Simulation summary

A surface Ir atom (bonded to 9 Ir, and to Zn of the adsorbate; level with the adsorbate-free surface's top heavy atom; one of 3 alike) beside reacted ZnEt2 (split into C2H5Zn (on Ir) and C2H5 (on Ir)) on clean Ir(111) surface (0.98 nm⁻² coverage) was studied in RPBE ΔSCF on r2SCAN+rVV10 geometries (remark: its lab check passed, but had no case like this; other products may be lower), where its EB(Ir 4f7/2) (EF = 0, calibrated to one experimental line) equals 60.33 eV and its Ir 4f7/2 binding energy shift relative to the substrate peak equals -0.48 eV.